First-principles data

r2SCAN meta-GGA run on orthorhombic AuInK₂ (No. 63) finished: Bader charge on Au = -1.05 e